r²SCAN+rVV10 run on CrFeRbTe3 [P2_1/m] finished: magnetic polarization J = 0.056 T, DOS spin polarization at E_F = -19 %
r²SCAN+U run on Co4Cu3MgO12 [Im-3] finished: magnetic polarization J = 0.026 T, DOS spin polarization at E_F = -32 %
r2SCAN meta-GGA run on BiNSbSc4 [Cmcm] finished: magnetic polarization J = 0.13 T, DOS spin polarization at E_F = -36 %
r2SCAN meta-GGA run on FeGa2Y8 [C2/m] finished: magnetic polarization J = 0.077 T, DOS spin polarization at E_F = -8 %
r²SCAN+rVV10 run on BaSrNi3 [P3m1] finished: magnetic polarization J = 0.044 T, DOS spin polarization at E_F = -39 %
r²SCAN+rVV10 run on Ac2Ni2Se [R-3m] finished: magnetic polarization J = 0.032 T, DOS spin polarization at E_F = -38 %
r²SCAN+U run on Ca3EuO12V4 [Pm] finished: magnetic polarization J = 0.35 T, DOS spin polarization at E_F = 77 %
r2SCAN meta-GGA run on Ni6RhV [Amm2] finished: magnetic polarization J = 0.30 T, DOS spin polarization at E_F = -71 %
r²SCAN+U run on F9K5Pu [Cmc2_1] finished: magnetic polarization J = 0.18 T
r2SCAN meta-GGA run on Ce4Ge4Li [Pnma] finished: magnetic polarization J = 0.25 T, DOS spin polarization at E_F = 76 %
r2SCAN meta-GGA run on LaO4Sr [Cm] finished: magnetic polarization J = 0.12 T
r2SCAN meta-GGA run on FePt4Cu3 [P4/mmm] finished: magnetic polarization J = 0.45 T, DOS spin polarization at E_F = 15 %
r2SCAN meta-GGA run on AgFe2Pd6 [C2/m] finished: magnetic polarization J = 0.72 T, DOS spin polarization at E_F = -51 %
r2SCAN meta-GGA run on GaRh2Zr [Fm-3m] finished: magnetic polarization J = 0.056 T, DOS spin polarization at E_F = 23 %
r2SCAN meta-GGA run on U2VS6 [P21/c] finished: magnetic polarization J = 0.32 T, DOS spin polarization at E_F = 100 %
r²SCAN+U+rVV10 run on Cs3WCl8 [Cmc21] finished: magnetic polarization J = 0.030 T
r2SCAN meta-GGA run on Ca2Eu2OP2 [I4/mmm] finished: magnetic polarization J = 1.03 T, DOS spin polarization at E_F = 97 %
r²SCAN+U+rVV10 run on K2CoBr5 [I4mm] finished: magnetic polarization J = 0.092 T
r²SCAN+U run on F8K2NaPu [I4/mmm] finished: magnetic polarization J = 0.19 T
r2SCAN meta-GGA run on Co4CuSc [F-43m] finished: magnetic polarization J = 0.91 T, DOS spin polarization at E_F = -68 %
r²SCAN+U+rVV10 run on Cl9Cr2Cs3Sr [C2] finished: magnetic polarization J = 0.22 T
r2SCAN meta-GGA run on Ba2O6RuSr [Fm-3m] finished: magnetic polarization J = 0.15 T, DOS spin polarization at E_F = 100 %
r2SCAN meta-GGA run on Fe2PdPt6 [C2/m] finished: magnetic polarization J = 0.78 T, DOS spin polarization at E_F = -30 %
r2SCAN meta-GGA run on AlLa5Si2 [I4/mcm] finished: magnetic polarization J = 0.006 T, DOS spin polarization at E_F = 29 %
r²SCAN+U run on Mn3NbNi2O24P6 [P1] finished: magnetic polarization J = 0.11 T
r2SCAN meta-GGA run on CuMnRhSn [F-43m] finished: magnetic polarization J = 0.80 T, DOS spin polarization at E_F = -10 %
r2SCAN meta-GGA run on Li4EuN2 [I41/amd] finished: magnetic polarization J = 0.88 T, DOS spin polarization at E_F = 91 %
r²SCAN+U run on Ba4NiTa10O30 [C2] finished: magnetic polarization J = 0.039 T
r²SCAN+U run on Ba4Nb3O12V [Im-3m] finished: magnetic polarization J = 0.085 T, DOS spin polarization at E_F = -100 %
r2SCAN meta-GGA run on BNi6Y2 [Fm-3m] finished: magnetic polarization J = 0.10 T, DOS spin polarization at E_F = 53 %
r²SCAN+rVV10 run on CeNaSe2 [R-3m] finished: magnetic polarization J = 0.11 T
r²SCAN+U+rVV10 run on Cl6CrCsV [P312] finished: magnetic polarization J = 0.26 T